Calculated properties

free-standing (111) slab of polar orthorhombic (Pca21) ZrO2 with 5 cation layers, polar axis: c, adsorbed H2O: 4 per face, cell area: 46 Å²; r2SCAN+rVV10 (remark: not checked against measurements); mean cation Bader charge in cation layer 1 (counted from the polarization's positive face): 2.68 e; mean cation Bader charge in cation layer 2 (counted from the polarization's positive face): 2.68 e; mean cation Bader charge in cation layer 3 (counted from the polarization's positive face): 2.68 e; mean cation Bader charge in cation layer 4 (counted from the polarization's positive face): 2.68 e; mean cation Bader charge in cation layer 5 (counted from the polarization's positive face): 2.69 e
free-standing (101) slab of polar orthorhombic (Pca21) HfO2 with 8 cation layers, c-axis polarization, per 36 Å² cell: 1 extra OH⁻ on the positive side, 1 extra H⁺ on the negative side; r2SCAN+rVV10 (remark: not checked against measurements); mean cation Bader charge in cation layer 1 (counted from the polarization's positive face): 2.60 e; mean cation Bader charge in cation layer 2 (counted from the polarization's positive face): 2.65 e; mean cation Bader charge in cation layer 3 (counted from the polarization's positive face): 2.67 e; mean cation Bader charge in cation layer 4 (counted from the polarization's positive face): 2.66 e; mean cation Bader charge in cation layer 5 (counted from the polarization's positive face): 2.66 e; mean cation Bader charge in cation layer 6 (counted from the polarization's positive face): 2.66 e
free-standing (100) slab of polar orthorhombic (Pca21) Hf0.5Zr0.5O2 with 6 cation layers, P_s along c, interleaved Hf and Zr atomic layers, double-sided H2O adsorption, 3 per side per 26 Å² cell; r2SCAN+rVV10 (remark: not checked against measurements); mean cation Bader charge in cation layer 1 (counted from the polarization's positive face): 2.67 e; mean cation Bader charge in cation layer 2 (counted from the polarization's positive face): 2.67 e; mean cation Bader charge in cation layer 3 (counted from the polarization's positive face): 2.67 e; mean cation Bader charge in cation layer 4 (counted from the polarization's positive face): 2.67 e; mean cation Bader charge in cation layer 5 (counted from the polarization's positive face): 2.67 e; mean cation Bader charge in cation layer 6 (counted from the polarization's positive face): 2.69 e